Computed values

formula	symmetry	system	functional	remark	result
SnGeSi	P3m1	neutral Ge vacancy (next to 3 Si and 1 Sn), 24-atom cell	PBEsol	-	density of states within about 0.4 eV of the Fermi level 0.292 states/eV per atom
intermetallic PdCo5	P-6m2	-	PW91	-	density of states within about 0.4 eV of the Fermi level 0.995 states/eV per atom; spin polarisation near the Fermi level -61.36 %; largest spin moment on one atom 1.773 μB
Pb3C2Ge	P3m1	-	LDA	-	density of states within about 0.4 eV of the Fermi level 0.248 states/eV per atom
ZrHf3CN3	Pmm2	-	r2SCAN	-	density of states within about 0.4 eV of the Fermi level 0.274 states/eV per atom
intermetallic ZnPb	Pm-3m	-	WC	doubtful	density of states within about 0.4 eV of the Fermi level 0.452 states/eV per atom
WK2BrCl5	I4mm	-	PBEsol	doubtful	density of states within about 0.4 eV of the Fermi level 0.744 states/eV per atom
C15 ScAl2	Fd-3m	Ti substituting for Sc, 1 in 8	LDA	-	density of states within about 0.4 eV of the Fermi level 0.552 states/eV per atom
HfZrN2	P-6m2	Se substituting for N, 25% Se	rSCAN	-	density of states within about 0.4 eV of the Fermi level 0.407 states/eV per atom
tungsten rhenium oxide WReO6	P4/mmm	neutral V_O (next to 1 Re and 1 W), 32-atom cell	LDA	-	density of states within about 0.4 eV of the Fermi level 0.255 states/eV per atom
titanium vanadium carbide TiVC2	P4/mmm	neutral Va_Ti, 32-atom cell	PBEsol	-	density of states within about 0.4 eV of the Fermi level 0.384 states/eV per atom
hafnium zirconium titanium nitride HfZrTiN3	P3m1	substitutional vanadium impurity at the Ti site, under +3% of biaxial strain in the (0001) plane, 1 in 4	LDA	-	density of states within about 0.4 eV of the Fermi level 0.382 states/eV per atom
Pd	Fm-3m	-	PBEsol	doubtful	density of states within about 0.4 eV of the Fermi level 1.610 states/eV per atom
indium gallium antimonide In2GaSb3	P3m1	Zn_In (site 1 of 2), 1 in 8	PBE	doubtful: the cell isn't fully relaxed	density of states within about 0.4 eV of the Fermi level 0.166 states/eV per atom
Ti2Na2Sb2O	I4/mmm	Mg_Na, 25% Mg	vdW-DF-C09	-	density of states within about 0.4 eV of the Fermi level 0.500 states/eV per atom
hafnium titanium nitride Hf3TiN4	R-3m	-	PBEsol	-	density of states within about 0.4 eV of the Fermi level 0.339 states/eV per atom
niobium vanadium nitride NbVN2	Pmm2	neutral Va_N (next to 2 Nb and 4 V), 32-atom cell	PBE	-	density of states within about 0.4 eV of the Fermi level 0.312 states/eV per atom; spin polarisation near the Fermi level 7.90 %; net spin moment of the cell 0.777 μB; largest spin moment on one atom 0.171 μB
PtHfSe3Te	P3m1	Zr_Hf, 1 in 4	PBE+D3(BJ)	-	density of states within about 0.4 eV of the Fermi level 0.236 states/eV per atom
intermetallic MoIrCuAl6	Cm	Li_Cu, 1 in 4	PBEsol	-	density of states within about 0.4 eV of the Fermi level 0.447 states/eV per atom
Hf3ZrC3N	R3m	B substituting for C (site 3 of 3), 1 in 12	PBEsol	-	density of states within about 0.4 eV of the Fermi level 0.166 states/eV per atom
CaCu5	P6/mmm	-	r2SCAN	-	density of states within about 0.4 eV of the Fermi level 0.379 states/eV per atom
zinc-blende BiGa	-	-	AM05	-	density of states within about 0.4 eV of the Fermi level 0.107 states/eV per atom
intermetallic PtInAl	I-4m2	neutral V_Al, under +3.6% of biaxial strain in the (001) plane, 24-atom cell	PBEsol	-	density of states within about 0.4 eV of the Fermi level 0.414 states/eV per atom
platinum zinc germanide Pt3Zn3Ge2	Pm	-	r2SCAN	-	density of states within about 0.4 eV of the Fermi level 0.307 states/eV per atom
hafnium zirconium nitride Hf3ZrN4	Cm	neutral C_i, 40-atom cell	PBE	-	density of states within about 0.4 eV of the Fermi level 0.247 states/eV per atom
Nb2C	Pnma	-	WC	-	density of states within about 0.4 eV of the Fermi level 0.450 states/eV per atom
SnO	Pmmn	Ga substituting for Sn, under -1.6% of biaxial strain in the (100) plane, 6.25% Ga	rev-vdW-DF2	-	density of states within about 0.4 eV of the Fermi level 0.097 states/eV per atom
Pt2Ni2GeSi3	Pm	-	revTPSS	-	density of states within about 0.4 eV of the Fermi level 0.307 states/eV per atom
Ti2Nb2CN3	I4/mmm	-	PBEsol	-	density of states within about 0.4 eV of the Fermi level 0.404 states/eV per atom
intermetallic NbWMo	P3m1	Ag_Mo, 11.1% Ag	PBE	-	density of states within about 0.4 eV of the Fermi level 0.643 states/eV per atom
epsilon-SnAg3	-	Zn_Ag (site 1 of 2), 16.7% Zn	PBEsol	-	density of states within about 0.4 eV of the Fermi level 0.262 states/eV per atom
zirconium titanium silicide ZrTiSi4	Amm2	neutral Zr_Ti, 30-atom cell	LDA	-	density of states within about 0.4 eV of the Fermi level 0.254 states/eV per atom
rhenium ruthenium boride Re2RuB2	P4/mbm	W_Re, 25% W	TPSS	-	density of states within about 0.4 eV of the Fermi level 0.530 states/eV per atom